single Ta adatom at a type-A step edge (square microfacet) of Pt(111) / transition-state theory on PBEsol (remark: the same calculation in r2SCAN+rVV10 missed its lab check on barriers; the adatom is metastable, as it's lower once it enters or rearranges the surface; only a scale, as the barrier is under 3 kT) / rate per path of hopping on the terrace (400 °C): 2.8e+11 s⁻¹
single Bi adatom at a type-A step edge (square microfacet) of Hf(0001) / transition-state theory on RPBE with PBEsol's prefactor (remark: the same calculation in r2SCAN+rVV10 missed its lab check on barriers; the slab's magnetism may be an artefact) / rate per path of hopping on the terrace (25 °C): 1.5e+10 s⁻¹ / rate per path of hopping on the terrace (100 °C): 3.5e+10 s⁻¹
a single Cr adatom at a close-packed step of Au(100) / transition-state theory on r2SCAN+rVV10 (remark: this method missed its lab check on barriers) / rate per path of hopping on the terrace (25 °C): 11 s⁻¹ / rate per path of hopping on the terrace (100 °C): 2300 s⁻¹ / rate per path of hopping on the terrace (250 °C): 1e+06 s⁻¹ / rate per path of hopping on the terrace (400 °C): 3e+07 s⁻¹
single Al adatom at an Ti-substituted A-type step of Al(111), with every second edge atom replaced by Ti / transition-state theory on PBEsol (remark: the same calculation in r2SCAN+rVV10 missed its lab check on barriers; probably depends on the cell's size; the added element's arrangement is assumed) / rate per path of hopping on the terrace (25 °C): 1.3e+08 s⁻¹ / rate per path of hopping on the terrace (100 °C): 1.1e+09 s⁻¹ / rate per path of hopping on the terrace (250 °C): 1.4e+10 s⁻¹ / rate per path of hopping on the terrace (400 °C): 5.7e+10 s⁻¹
single Fe adatom at a close-packed step of V(110) / transition-state theory on PBEsol (remark: the same calculation in r2SCAN+rVV10 missed its lab check on barriers; the adatom is metastable, as it's lower once it enters or rearranges the surface; functionals disagree on its spin) / rate per path of hopping on the terrace (25 °C): 2.6e+07 s⁻¹ / rate per path of hopping on the terrace (100 °C): 2.7e+08 s⁻¹ / rate per path of hopping on the terrace (250 °C): 4.1e+09 s⁻¹ / rate per path of hopping on the terrace (400 °C): 1.8e+10 s⁻¹
a single Ag adatom at a close-packed step of Nb(110) / transition-state theory on r2SCAN+rVV10 with PBEsol's prefactor (remark: this method missed its lab check on barriers; the program warned about an electronic state; the slab's magnetism may be an artefact) / rate per path of hopping on the terrace (25 °C): 3.3e+07 s⁻¹ / rate per path of hopping on the terrace (100 °C): 2.7e+08 s⁻¹ / rate per path of hopping on the terrace (250 °C): 2.9e+09 s⁻¹ / rate per path of hopping on the terrace (400 °C): 1.1e+10 s⁻¹
single Cr adatom at a close-packed step of Ni(100) / transition-state theory on RPBE (remark: the same calculation in r2SCAN+rVV10 missed its lab check on barriers) / rate per path of hopping on the terrace (25 °C): 160000 s⁻¹ / rate per path of hopping on the terrace (100 °C): 4.6e+06 s⁻¹ / rate per path of hopping on the terrace (250 °C): 2.2e+08 s⁻¹ / rate per path of hopping on the terrace (400 °C): 1.8e+09 s⁻¹
a single Pd adatom at a B step (with a triangular microfacet) of Ti(0001) / transition-state theory on RPBE with PBEsol's prefactor (remark: the same calculation in r2SCAN+rVV10 missed its lab check on barriers) / rate per path of hopping on the terrace (25 °C): 1e+10 s⁻¹ / rate per path of hopping on the terrace (100 °C): 3e+10 s⁻¹ / rate per path of hopping on the terrace (250 °C): 1e+11 s⁻¹